First-principles data

Within DFT-LDA, t-phase HfO₂ (space group P42/nmc) with 12.5 cation% Y and 6.25 cation% W (stress-free, one quasi-random Hf26Y4W2O64 cell) (remark: the same calculation in r2SCAN+rVV10 missed its lab check; the tetragonal cell is distorted, and is tetragonal only on average) is found to have an average low-frequency dielectric constant at constant strain of 28.2, a lowest principal static dielectric constant at constant strain of 23.9, an intermediate principal static dielectric constant at constant strain of 29.6 and a highest principal static relative permittivity at constant strain of 31.1.

monoclinic (P21/c) Hf0.5Zr0.5O2 with Al on 6.25% of the cation sites and P on 6.25% of the cation sites (stress-free, one quasi-random Hf14Zr14Al2P2O64 cell) was studied in DFT-LDA (remark: a more distorted form of the stress-free monoclinic phase is lower), where its average low-frequency dielectric constant at constant strain equals 17.3, its lowest principal static dielectric constant at constant strain equals 14.9, its intermediate principal static dielectric constant at constant strain equals 17.3 and its highest principal static relative permittivity at constant strain equals 19.6.

thulium-doped HfO₂, monoclinic P21/c polymorph, 6.25% cation-site substitution, 1.56% of O sites vacant as compensation (stress-free, one quasi-random Hf30Tm2O63 cell) was studied in HSE06 hybrid DFT, where its average low-frequency dielectric constant at constant strain equals 16.8, its lowest principal static dielectric constant at constant strain equals 14.3, its intermediate principal static dielectric constant at constant strain equals 17.3 and its highest principal static relative permittivity at constant strain equals 18.7.

Within r2SCAN meta-GGA, monoclinic (P21/c) HfO2 with Y on 6.25% of the cation sites and P on 6.25% of the cation sites (stress-free, one quasi-random Hf28Y2P2O64 cell) is found to have an average low-frequency dielectric constant at constant strain of 17.5, a lowest principal static dielectric constant at constant strain of 14.7, an intermediate principal static dielectric constant at constant strain of 16.9 and a highest principal static relative permittivity at constant strain of 20.9.

terbium-doped ZrO₂, monoclinic P21/c polymorph, 12.5% cation-site substitution, 3.12% of O sites vacant as compensation (stress-free, one quasi-random Zr28Tb4O62 cell) was studied in r²SCAN+rVV10, where its average low-frequency dielectric constant at constant strain equals 19.5, its lowest principal static dielectric constant at constant strain equals 16.7, its intermediate principal static dielectric constant at constant strain equals 20.1 and its highest principal static relative permittivity at constant strain equals 21.7.

In/Nb-substituted BaTiO₃ in the perovskite structure (1 Ti-site In and 1 Ti-site Nb per 8 f.u.) (lowest arrangement found, stress-free, space group Cm, pseudocubic axes a ≤ b ≤ c, single domain at 0 K and fixed strain) was studied in GGA-PBEsol (remark: the same calculation in r2SCAN+rVV10 missed its lab check; the cell is polar, so this may be a frozen ferroelectric's response), where its Tr(ε_static)/3 equals 57.5, its static dielectric constant along a equals 71.1, its total (electronic + ionic) dielectric constant along b equals 71.1 and its c-axis static dielectric constant equals 30.5.

Within HSE06 hybrid DFT, polar orthorhombic (Pca21) HfO₂ with Y on 3.12% of the cation sites and H on 1.56% of the anion sites (stress-free, one quasi-random Hf31YO63H cell) is found to have an average low-frequency dielectric constant at constant strain of 20.7, a static dielectric constant along the long a axis at fixed strain of 18.2, a static dielectric constant along b at fixed strain of 22.2 and a polar-axis (c) static dielectric constant, strain-clamped of 21.6.

Within DFT-LDA, anatase TiO2 with 1 In for Ti and 1 Sb for Ti in 16 formula units (lowest arrangement found, stress-free, space group Pm, the ideal anatase cell's axes a ≤ b, single domain at 0 K and fixed strain) (remark: the same calculation in r2SCAN+rVV10 missed its lab check; a very soft mode makes the permittivity uncertain along one axis; functionals disagree on whether it's polar; the cell is polar, so this may be a frozen ferroelectric's response) is found to have a Tr(ε_static)/3 of 68.3, a static dielectric constant along a of 131, a total (electronic + ionic) dielectric constant along b of 49.5 and a c-axis static dielectric constant of 23.8.